Relaxed structures from a DFT study of Al on Si's site near the interface of SiO2 on the polar faces of Al0.25Ga0.75N

They can include metastable forms and reference structures, such as a clean host or a free molecule. Learned potentials proposed many of the starting structures, and made any amorphous part.

A periodic cell (Al21Ga59H6N75O73Si32, charge +1), relaxed in r2SCAN:
266
Lattice="11.4786 0 0 -0.4415 11.4701 0 0.8757 -0.6175 24.9292" pbc="T T T"
N 8.498 7.175 0.526
N 2.317 8.838 0.458
N 4.636 11.068 0.594
N 9.418 4.16 0.694
N 3.304 5.721 0.736
N 0.171 6.453 0.715
N 5.427 7.939 0.704
N 6.248 4.898 0.753
N 1.903 0.429 0.867
N 10.392 1.133 0.934
N 7.239 1.911 0.87
N 4.147 2.699 0.946
N 1.048 3.403 0.854
N 10.771 9.569 0.855
N 7.8 10.334 0.869
Ga 10.307 7.718 1.242
Ga 4.105 9.307 1.225
Ga 3.763 0.855 1.314
Ga 11.168 4.708 1.343
Ga 8.04 5.402 1.263
Ga 1.933 7.039 1.274
Ga 7.227 8.523 1.321
Al 1.073 10.075 1.273
Ga 6.805 0.094 1.351
Ga 9.032 2.395 1.402
Ga 2.802 3.979 1.431
Al 5.031 6.179 1.386
Al 9.505 10.861 1.447
Al 0.612 1.665 1.454
Ga 5.922 3.176 1.497
N 10.302 7.739 3.227
N 4.129 9.244 3.236
N 1.128 10.002 3.204
N 6.795 0.105 3.308
N 3.751 0.872 3.293
N 0.652 1.664 3.324
N 11.196 4.712 3.293
N 8.057 5.463 3.253
N 5.027 6.236 3.293
N 1.996 7.034 3.269
N 7.179 8.499 3.275
N 9.472 10.809 3.323
N 8.999 2.422 3.352
N 5.93 3.223 3.414
N 2.833 4.017 3.369
Ga 1.974 0.345 3.871
Ga 10.35 1.143 3.923
Ga 4.145 2.673 3.944
Ga 1.056 3.458 3.944
Ga 9.419 4.229 3.92
Al 6.342 4.993 3.919
Al 3.282 5.77 3.916
Ga 0.194 6.502 3.882
Ga 8.542 7.238 3.89
Al 5.444 8.006 3.874
Al 2.406 8.78 3.888
Ga 10.813 9.518 3.865
Ga 7.685 10.291 3.91
Ga 4.596 11.036 3.919
Ga 7.233 1.892 3.956
N 1.971 0.365 5.827
N 6.358 4.999 5.82
N 3.256 5.79 5.831
N 8.564 7.27 5.849
N 5.44 8.051 5.797
N 2.437 8.769 5.832
N 10.815 9.538 5.825
N 10.35 1.14 5.865
N 7.222 1.865 5.895
N 4.144 2.68 5.891
N 1.026 3.479 5.881
N 9.48 4.246 5.873
N 0.231 6.484 5.871
N 7.653 10.333 5.875
N 4.627 11.028 5.898
Ga 0.653 1.657 6.448
Ga 9.009 2.432 6.432
Ga 9.462 10.805 6.427
Al 6.797 0.118 6.465
Ga 3.733 0.87 6.468
Ga 5.933 3.211 6.477
Ga 2.811 3.99 6.455
Al 11.219 4.734 6.455
Ga 8.115 5.489 6.508
Ga 5.04 6.265 6.5
Al 1.965 7.024 6.452
Ga 10.343 7.766 6.458
Ga 7.213 8.524 6.475
Al 4.169 9.28 6.468
Ga 1.096 10.062 6.458
N 11.227 4.723 8.349
N 6.797 0.146 8.368
N 3.716 0.922 8.431
N 0.693 1.627 8.395
N 9.01 2.429 8.356
N 5.912 3.252 8.436
N 2.847 3.96 8.4
N 1.984 7.033 8.392
N 10.331 7.8 8.416
N 7.182 8.495 8.445
N 4.207 9.258 8.418
N 9.47 10.797 8.378
N 8.081 5.476 8.467
N 5.097 6.26 8.502
N 1.111 10.143 8.454
Ga 10.351 1.152 8.895
Al 4.163 2.714 8.927
Ga 7.673 10.303 8.948
Al 2 0.432 9.038
Ga 7.254 1.943 9.014
Ga 1.067 3.44 9.021
Ga 9.46 4.2 9.01
Ga 0.173 6.509 8.979
Ga 2.401 8.834 8.982
Ga 10.821 9.568 9.044
Ga 4.605 11.091 9.009
Al 6.37 4.971 9.119
Ga 3.315 5.718 9.059
Ga 8.57 7.263 9.097
Al 5.485 8.008 9.123
N 10.344 1.16 10.802
N 4.153 2.757 10.763
N 9.478 4.122 10.927
N 0.201 6.533 10.911
N 7.677 10.303 10.878
N 2.023 0.556 10.961
N 7.317 1.942 10.982
N 1.013 3.384 10.982
N 8.615 7.257 11.047
N 2.545 8.573 11.041
N 10.816 9.623 11.042
N 4.588 11.058 11.018
N 6.382 4.943 11.074
N 3.264 5.702 11.056
N 5.464 8.048 11.112
Ga 9.4 10.872 11.326
Al 1.915 6.863 11.369
Ga 6.841 0.156 11.536
Ga 3.864 1.047 11.516
Al 0.552 1.647 11.497
Al 9.085 2.387 11.545
Ga 11.212 4.72 11.536
Ga 5.877 3.11 11.569
Al 4.173 9.331 11.556
Ga 2.803 3.874 11.655
Ga 8.208 5.423 11.659
Ga 7.299 8.536 11.666
Ga 5.05 6.194 11.805
Ga 10.38 7.782 11.771
Ga 0.791 10.547 11.848
O 2.321 9.489 12.278
O 11.792 0.552 13.009
O 5.085 1.942 13.007
O 9.589 2.026 13.176
H 2.796 3.674 13.165
O 7.076 0.006 13.296
O 11.423 5.161 13.282
H 10.587 7.938 13.283
O 8.729 5.205 13.37
O 7.485 8.901 13.438
O 5.1 5.89 13.607
Si 10.402 0.872 13.942
O 9.111 10.927 13.896
Si 7.509 10.377 14.068
Si 10.106 5.197 14.208
O 3.43 7.623 14.491
Si 5.215 2.27 14.618
O 4.271 10.277 14.624
O 6.38 3.421 14.701
Si 4.213 6.266 14.906
O 3.732 2.662 15.125
O 10.166 3.911 15.182
O 3.035 5.172 15.173
O 10.094 6.495 15.205
Al 3.182 9.115 15.227
O 10.842 1.358 15.401
O 6.803 10.383 15.536
O 5.692 1.073 15.582
O 1.17 3.229 15.638
Si 5.285 10.945 15.72
Si 2.704 3.717 15.796
O 7.748 5.53 15.88
Si 11.102 2.88 15.969
Si 7.11 4.025 16.033
O 1.819 9.417 16.114
O 5.045 6.516 16.326
Si 8.925 6.608 16.304
O 8.549 8.188 16.524
O 8.123 2.937 16.666
O 10.809 9.582 16.669
O 5.902 4.193 17.109
O 4.646 10.479 17.161
Si 0.797 9.319 17.336
O 2.953 3.772 17.364
Si 9.363 9.329 17.359
O 10.597 2.913 17.519
O 8.495 10.679 17.572
Si 5.56 5.679 17.664
O 9.446 6.131 17.761
Si 9.033 2.868 18.02
O 0.883 7.856 18.06
O 1.189 10.491 18.399
O 6.891 6.181 18.491
O 4.35 5.562 18.721
Si 4.736 10.954 18.742
O 8.767 1.504 18.821
Si 3.072 4.556 18.752
O 6.721 -0.139 18.949
Si 8.312 -0.035 18.884
Si 8.405 5.689 18.926
O 9.773 8.896 18.872
O 4.302 0.833 18.979
O 8.569 4.074 19.011
O 1.765 5.473 19.006
Si 1.298 6.979 19.368
O 4.268 9.711 19.689
O 3.284 3.351 19.789
Si 1.51 -0.426 19.923
O 2.013 1.1 20.113
Si 3.5 1.777 20.057
O 2.554 7.723 20.058
Si 9.782 9.808 20.226
O 8.446 10.709 20.219
O 8.858 6.374 20.31
O 11.522 6.808 20.389
O 11.006 10.856 20.364
Si 3.177 9.06 20.717
O 1.998 10.153 20.898
Si 10.1 7.062 21.096
O 9.868 8.65 21.331
O 4.393 1.826 21.4
O 5.81 -0.291 22.068
O 3.648 8.649 22.225
Si 5.272 1.138 22.547
O 10.065 6.43 22.612
O 6.146 8.631 23.168
O 6.463 1.927 23.325
O 5.345 4.167 23.252
O 11.491 4.275 23.289
O 1.566 7.317 23.257
O 10.213 1.907 23.398
O 8.786 4.088 23.397
O 2.756 4.696 23.362
O 7.389 6.238 23.428
O 1.561 0.868 23.495
Ga 6.034 10.371 23.525
O 8.22 -0.567 23.582
O 4.679 6.604 23.552
O 8.714 8.318 23.63
Si 2.723 8.374 23.552
O 10.351 10.329 23.624
O 4.144 0.668 23.698
Ga 7.023 3.703 23.721
Ga 1.195 5.576 23.683
Si 8.939 6.732 23.727
O 2.041 9.86 23.7
Si 10.221 3.455 23.802
Ga 11.297 0.577 23.875
Si 4.207 5.07 23.862
Si 6.148 7.235 23.855
Si 2.744 -0.049 24.03
Si 8.878 9.851 24.023
H 8.081 1.263 24.772
H 1.955 2.782 24.757
H 11.587 9.042 24.762
H 5.103 2.12 24.86

A periodic cell (Al21Ga59H6N75O73Si32, net moment 1 μB), relaxed in r2SCAN:
266
Lattice="11.4786 0 0 -0.4415 11.4701 0 0.8757 -0.6175 24.9292" pbc="T T T"
N 8.495 7.166 0.504
N 2.308 8.832 0.453
N 4.631 11.06 0.594
N 9.41 4.15 0.695
N 3.299 5.711 0.734
N 0.165 6.442 0.715
N 5.424 7.928 0.7
N 6.244 4.887 0.753
N 1.893 0.416 0.867
N 10.383 1.124 0.936
N 7.234 1.9 0.874
N 1.041 3.39 0.855
N 10.763 9.56 0.853
N 7.794 10.321 0.858
N 4.143 2.69 0.95
Ga 10.299 7.709 1.24
Ga 4.1 9.298 1.224
Ga 3.755 0.844 1.316
Ga 11.162 4.696 1.346
Ga 8.035 5.398 1.263
Ga 1.927 7.03 1.275
Ga 7.225 8.511 1.317
Al 1.063 10.064 1.279
Ga 6.801 0.081 1.355
Ga 9.024 2.386 1.412
Ga 2.795 3.967 1.432
Al 5.026 6.168 1.385
Al 9.496 10.849 1.449
Al 0.604 1.652 1.461
Ga 5.917 3.165 1.505
N 10.29 7.725 3.222
N 4.123 9.229 3.231
N 1.118 9.987 3.203
N 6.791 0.09 3.309
N 3.743 0.857 3.292
N 0.643 1.646 3.328
N 11.186 4.693 3.293
N 8.05 5.452 3.255
N 5.022 6.221 3.287
N 1.987 7.017 3.265
N 7.175 8.486 3.27
N 9.462 10.795 3.324
N 8.992 2.407 3.358
N 5.925 3.208 3.419
N 2.824 3.998 3.367
Ga 1.967 0.329 3.882
Ga 10.342 1.125 3.937
Ga 9.409 4.214 3.931
Al 6.335 4.98 3.929
Al 3.278 5.751 3.912
Ga 0.179 6.486 3.881
Ga 8.534 7.226 3.903
Al 5.439 7.991 3.874
Al 2.399 8.765 3.887
Ga 10.803 9.503 3.872
Ga 7.678 10.276 3.926
Ga 4.59 11.023 3.923
Ga 7.226 1.875 3.97
Ga 4.138 2.656 3.952
Ga 1.047 3.44 3.952
N 1.964 0.344 5.832
N 6.348 4.984 5.826
N 3.254 5.764 5.816
N 5.436 8.033 5.789
N 2.429 8.747 5.818
N 10.806 9.519 5.826
N 10.343 1.117 5.875
N 7.214 1.845 5.907
N 4.137 2.657 5.894
N 1.016 3.455 5.886
N 9.467 4.225 5.88
N 0.208 6.462 5.858
N 8.553 7.258 5.862
N 7.646 10.316 5.888
N 4.623 11.015 5.892
Al 1.951 6.991 6.424
Al 6.788 0.097 6.49
Ga 3.727 0.847 6.486
Ga 0.645 1.631 6.471
Ga 9.003 2.408 6.453
Ga 5.923 3.195 6.49
Ga 2.804 3.969 6.462
Al 11.208 4.713 6.463
Ga 8.105 5.475 6.523
Ga 5.029 6.255 6.514
Ga 10.334 7.753 6.482
Ga 7.197 8.51 6.505
Al 4.165 9.264 6.461
Ga 1.087 10.037 6.468
Ga 9.459 10.781 6.456
N 1.959 6.97 8.323
N 6.788 0.122 8.39
N 3.709 0.897 8.441
N 0.687 1.588 8.414
N 9.006 2.401 8.373
N 5.901 3.239 8.444
N 2.839 3.932 8.4
N 11.216 4.695 8.353
N 10.323 7.791 8.44
N 4.207 9.245 8.379
N 1.115 10.102 8.448
N 9.476 10.766 8.4
N 8.069 5.462 8.477
N 5.08 6.256 8.513
N 7.159 8.484 8.473
Ga 10.341 1.115 8.939
Al 4.152 2.689 8.94
Ga 2.41 8.759 8.933
Ga 7.241 1.924 9.033
Ga 1.059 3.408 9.029
Ga 9.448 4.181 9.019
Ga 0.17 6.487 8.98
Ga 7.679 10.287 8.99
Ga 4.589 11.053 9.048
Al 2 0.384 9.065
Al 6.352 4.964 9.133
Ga 3.292 5.699 9.056
Ga 8.553 7.256 9.118
Ga 10.839 9.555 9.11
Al 5.444 8.017 9.171
N 10.333 1.126 10.841
N 4.139 2.749 10.772
N 2.58 8.507 10.844
N 9.467 4.112 10.931
N 0.196 6.519 10.914
N 7.698 10.294 10.909
N 2.031 0.495 10.981
N 7.303 1.934 10.993
N 1.005 3.346 10.983
N 3.243 5.691 11.048
N 4.565 11.041 11.045
N 6.364 4.944 11.082
N 8.583 7.263 11.065
N 10.885 9.623 11.126
N 5.366 8.086 11.164
Al 1.913 6.879 11.373
Ga 6.823 0.133 11.539
Ga 3.857 1.037 11.544
Al 0.562 1.594 11.504
Ga 11.212 4.696 11.535
Ga 9.424 10.839 11.463
Al 9.078 2.374 11.557
Ga 5.862 3.105 11.582
Ga 2.788 3.866 11.658
Ga 8.193 5.418 11.661
Ga 7.237 8.543 11.69
Al 3.961 9.384 11.74
Ga 5.022 6.211 11.816
Ga 10.372 7.773 11.784
Ga 0.937 10.482 12.008
O 2.452 9.868 12.935
O 5.063 1.939 13.013
O 11.821 0.606 13.054
O 9.592 2.072 13.196
H 2.775 3.689 13.171
O 7.1 0.045 13.297
O 11.424 5.134 13.28
H 10.566 7.883 13.301
O 8.727 5.203 13.369
O 7.501 8.925 13.452
O 5.079 5.862 13.609
O 9.142 10.953 13.802
Si 10.422 0.92 13.943
Si 7.519 10.408 14.066
Si 10.106 5.197 14.2
O 3.324 7.616 14.235
Si 5.208 2.251 14.628
Al 2.917 9.256 14.631
O 6.402 3.381 14.694
O 4.403 10.131 14.667
Si 4.133 6.341 14.838
O 3.741 2.719 15.124
O 10.155 3.931 15.199
O 2.978 5.228 15.176
O 10.104 6.508 15.184
O 10.807 1.377 15.431
O 5.625 1.022 15.568
O 1.162 3.236 15.642
O 6.885 10.453 15.557
Si 2.694 3.759 15.785
O 7.741 5.575 15.843
Si 5.31 10.886 15.754
O 1.841 9.411 15.936
Si 11.093 2.903 15.984
Si 7.097 4.067 16.003
O 4.98 6.61 16.255
Si 8.929 6.645 16.272
O 8.599 8.236 16.496
O 8.098 2.999 16.691
O 10.866 9.626 16.672
O 5.863 4.281 17.037
Si 0.907 9.333 17.219
O 4.768 10.506 17.237
Si 9.419 9.362 17.349
O 2.937 3.799 17.357
O 10.586 2.966 17.534
Si 5.529 5.775 17.578
O 8.566 10.722 17.598
O 9.434 6.155 17.732
Si 9.02 2.928 18.032
O 0.956 7.877 17.987
O 1.346 10.483 18.308
O 6.873 6.252 18.422
Si 3.1 4.595 18.731
O 4.346 5.636 18.666
O 8.782 1.559 18.835
Si 4.831 10.961 18.792
Si 8.386 0.003 18.914
Si 8.374 5.75 18.892
O 9.792 8.887 18.859
O 4.407 0.851 19.027
O 8.542 4.135 19.02
O 1.787 5.495 19.019
O 6.808 -0.138 19.061
Si 1.317 7.015 19.322
O 4.352 9.706 19.727
Si 1.612 -0.407 19.817
O 3.378 3.394 19.766
O 2.059 1.142 20.003
Si 3.553 1.811 20.038
O 2.542 7.771 20.057
Si 9.865 9.823 20.193
O 8.564 10.768 20.241
O 11.111 10.847 20.247
O 8.832 6.452 20.273
O 11.513 6.832 20.316
Si 3.215 9.085 20.712
O 2.083 10.232 20.863
Si 10.106 7.092 21.053
O 9.94 8.684 21.321
O 4.363 1.849 21.437
O 5.798 -0.284 22.075
O 3.644 8.651 22.231
Si 5.256 1.141 22.559
O 10.054 6.431 22.562
O 5.343 4.165 23.249
O 6.145 8.629 23.172
O 6.453 1.922 23.339
O 11.479 4.279 23.291
O 1.556 7.312 23.255
O 10.21 1.905 23.394
O 8.78 4.085 23.395
O 2.752 4.692 23.359
O 7.386 6.238 23.416
O 1.555 0.871 23.501
O 4.677 6.599 23.55
Si 2.711 8.373 23.548
Ga 6.026 10.37 23.526
O 8.214 -0.571 23.579
O 8.723 8.316 23.603
O 10.347 10.332 23.621
O 4.137 0.659 23.712
Ga 7.018 3.697 23.726
Ga 1.192 5.571 23.684
Si 8.942 6.728 23.697
O 2.02 9.857 23.69
Si 10.214 3.452 23.804
Ga 11.29 0.577 23.88
Si 4.204 5.065 23.861
Si 6.145 7.229 23.852
Si 2.732 -0.056 24.032
Si 8.874 9.847 24.013
H 8.076 1.253 24.777
H 1.947 2.764 24.759
H 11.581 9.035 24.761
H 5.105 2.11 24.864

A periodic cell (Al21Ga59H6N75O73Si32, net moment 1 μB), relaxed in r2SCAN:
266
Lattice="11.4786 0 0 -0.4415 11.4701 0 0.8757 -0.6175 24.9292" pbc="T T T"
N 2.305 8.825 0.447
N 8.494 7.159 0.497
N 4.628 11.053 0.588
N 9.408 4.143 0.689
N 6.244 4.881 0.749
N 3.298 5.704 0.727
N 0.163 6.435 0.707
N 5.423 7.92 0.692
N 1.039 3.384 0.848
N 10.76 9.552 0.844
N 1.888 0.409 0.861
N 10.38 1.119 0.928
N 7.232 1.893 0.868
N 4.141 2.685 0.948
N 7.79 10.313 0.851
Ga 10.296 7.701 1.231
Ga 4.098 9.29 1.217
Ga 6.798 0.074 1.349
Ga 3.751 0.838 1.307
Ga 11.16 4.689 1.339
Ga 8.035 5.391 1.258
Ga 1.924 7.023 1.267
Ga 7.224 8.503 1.308
Al 1.06 10.057 1.272
Ga 9.022 2.379 1.405
Ga 2.792 3.961 1.426
Al 5.025 6.162 1.378
Al 9.493 10.843 1.437
Al 0.6 1.646 1.453
Ga 5.917 3.158 1.499
N 8.048 5.444 3.249
N 10.287 7.717 3.213
N 4.12 9.222 3.222
N 1.115 9.98 3.195
N 6.789 0.083 3.302
N 3.739 0.85 3.283
N 0.639 1.641 3.32
N 11.183 4.686 3.287
N 5.02 6.213 3.28
N 1.985 7.009 3.257
N 7.173 8.479 3.26
N 9.459 10.79 3.312
N 8.988 2.4 3.352
N 5.923 3.201 3.413
N 2.82 3.992 3.361
Ga 1.963 0.323 3.873
Ga 10.339 1.118 3.929
Ga 4.135 2.649 3.942
Ga 1.044 3.432 3.946
Ga 9.407 4.205 3.925
Al 6.333 4.972 3.921
Al 3.276 5.745 3.905
Ga 0.177 6.479 3.872
Ga 8.53 7.219 3.895
Al 5.438 7.984 3.865
Al 2.396 8.758 3.879
Ga 10.799 9.497 3.861
Ga 7.676 10.268 3.915
Ga 4.587 11.016 3.915
Ga 7.224 1.869 3.966
N 1.957 0.341 5.82
N 6.345 4.975 5.819
N 3.253 5.757 5.809
N 0.204 6.455 5.849
N 5.435 8.027 5.779
N 2.425 8.741 5.806
N 10.797 9.512 5.812
N 10.338 1.112 5.866
N 7.213 1.839 5.904
N 4.133 2.65 5.883
N 1.014 3.447 5.881
N 9.463 4.216 5.877
N 8.547 7.249 5.853
N 7.646 10.308 5.876
N 4.62 11.009 5.882
Al 1.948 6.986 6.415
Ga 9.456 10.779 6.449
Al 6.787 0.087 6.481
Ga 3.721 0.84 6.474
Ga 0.637 1.623 6.469
Ga 9.002 2.398 6.456
Ga 5.917 3.186 6.483
Ga 2.804 3.961 6.453
Al 11.205 4.704 6.454
Ga 8.1 5.466 6.513
Ga 5.029 6.25 6.503
Ga 10.329 7.746 6.466
Ga 7.195 8.507 6.497
Al 4.162 9.256 6.451
Ga 1.08 10.032 6.457
N 11.21 4.684 8.346
N 1.955 6.962 8.312
N 6.792 0.11 8.377
N 3.702 0.891 8.426
N 0.674 1.584 8.412
N 9.006 2.391 8.38
N 5.889 3.23 8.439
N 2.837 3.924 8.394
N 10.312 7.78 8.421
N 4.207 9.234 8.362
N 1.1 10.099 8.419
N 9.473 10.77 8.388
N 8.062 5.451 8.471
N 5.083 6.252 8.501
N 7.16 8.483 8.467
Al 4.143 2.674 8.941
Ga 2.41 8.758 8.929
Al 1.988 0.376 9.049
Ga 10.339 1.104 8.979
Ga 7.233 1.913 9.02
Ga 1.058 3.395 9.024
Ga 9.443 4.175 9.015
Ga 3.294 5.697 9.035
Ga 0.163 6.477 8.959
Ga 7.692 10.287 9.002
Ga 4.588 11.045 9.028
Al 6.342 4.953 9.126
Ga 8.547 7.249 9.105
Ga 10.822 9.55 9.096
Al 5.443 8.015 9.164
N 4.106 2.731 10.783
N 2.401 8.677 10.843
N 10.327 1.126 10.883
N 9.471 4.112 10.933
N 0.196 6.507 10.892
N 7.733 10.296 10.915
N 2.017 0.422 10.974
N 7.283 1.929 10.969
N 1.004 3.328 10.977
N 3.231 5.721 11.024
N 4.574 11.035 11.001
N 6.349 4.929 11.08
N 8.568 7.255 11.053
N 10.879 9.602 11.098
N 5.371 8.086 11.159
Al 1.923 6.973 11.26
Ga 6.821 0.119 11.509
Ga 3.829 0.991 11.545
Ga 11.229 4.695 11.53
Al 0.584 1.548 11.556
Al 9.042 2.372 11.566
Ga 5.842 3.084 11.586
Ga 2.781 3.899 11.621
Ga 1.256 10.085 11.632
Ga 9.465 10.836 11.571
Ga 8.168 5.426 11.652
Ga 10.368 7.768 11.742
Ga 7.234 8.558 11.695
Al 3.947 9.37 11.703
Ga 5.006 6.223 11.811
O 5.068 1.947 13.017
O 2.656 9.953 12.983
O 11.765 1.007 13.188
H 2.732 3.768 13.157
O 7.044 0.007 13.271
O 9.354 2.163 13.253
O 11.389 5.135 13.278
H 10.528 7.868 13.269
O 8.71 5.21 13.363
O 7.577 8.951 13.449
O 5.047 5.87 13.604
O 9.157 11.053 13.698
Si 10.342 1.106 13.957
Si 7.555 10.449 14.037
Si 10.091 5.23 14.214
O 3.294 7.613 14.285
Si 5.202 2.245 14.636
O 6.384 3.388 14.732
Al 2.985 9.291 14.652
Si 4.104 6.336 14.85
O 4.533 10.023 14.812
O 3.718 2.704 15.108
O 2.961 5.203 15.173
O 10.056 6.57 15.155
O 10.158 4.016 15.261
O 10.622 1.458 15.504
O 5.618 1.014 15.571
O 7.008 10.548 15.556
O 1.14 3.218 15.693
Si 2.677 3.739 15.797
O 7.732 5.585 15.84
Si 5.412 10.892 15.809
O 1.855 9.449 15.931
Si 11.058 2.945 16.043
Si 7.095 4.07 16.033
O 4.967 6.587 16.261
Si 8.906 6.674 16.282
O 8.589 8.261 16.54
O 8.107 3.017 16.73
O 10.861 9.655 16.698
O 5.878 4.286 17.083
Si 0.918 9.36 17.209
O 4.942 10.543 17.318
O 2.968 3.798 17.362
Si 9.419 9.389 17.39
O 10.587 3.045 17.6
Si 5.53 5.786 17.594
O 9.428 6.156 17.726
O 8.551 10.733 17.678
O 0.963 7.899 17.978
Si 9.02 2.961 18.081
O 1.366 10.5 18.31
O 6.874 6.289 18.423
Si 3.109 4.605 18.734
O 4.353 5.65 18.687
O 8.821 1.589 18.889
Si 8.37 5.779 18.902
O 9.81 8.903 18.893
Si 4.897 10.991 18.867
Si 8.417 0.036 19.002
O 1.796 5.511 18.998
O 4.427 0.86 19.055
O 8.515 4.166 19.059
O 6.844 -0.067 19.226
Si 1.327 7.033 19.307
Si 1.644 -0.391 19.818
O 3.385 3.411 19.777
O 4.395 9.71 19.756
O 2.073 1.162 20.005
Si 3.565 1.829 20.049
O 2.551 7.791 20.047
Si 9.907 9.835 20.227
O 8.84 6.494 20.271
O 11.528 6.831 20.307
O 8.618 10.793 20.313
O 11.152 10.856 20.268
Si 3.237 9.092 20.715
O 2.125 10.258 20.864
Si 10.129 7.101 21.054
O 9.993 8.691 21.349
O 4.367 1.868 21.453
O 5.79 -0.283 22.082
O 3.648 8.644 22.235
Si 5.254 1.144 22.567
O 10.062 6.423 22.558
O 5.344 4.156 23.244
O 1.554 7.305 23.249
O 6.147 8.622 23.164
O 6.456 1.918 23.347
O 11.482 4.267 23.286
O 10.203 1.9 23.387
O 8.782 4.085 23.389
O 2.753 4.686 23.351
O 7.388 6.23 23.407
O 1.551 0.866 23.495
O 4.68 6.589 23.541
Si 2.707 8.368 23.544
Ga 6.022 10.361 23.525
O 8.21 -0.578 23.574
O 8.723 8.307 23.594
O 10.343 10.327 23.621
O 4.132 0.657 23.716
Ga 7.021 3.698 23.723
Ga 1.192 5.564 23.676
Si 8.944 6.719 23.687
O 2.015 9.851 23.683
Si 10.214 3.446 23.798
Si 6.146 7.222 23.843
Ga 11.286 0.573 23.872
Si 4.204 5.057 23.853
Si 2.727 -0.062 24.026
Si 8.87 9.839 24.005
H 8.073 1.247 24.771
H 1.945 2.759 24.751
H 11.579 9.027 24.752
H 5.105 2.108 24.863
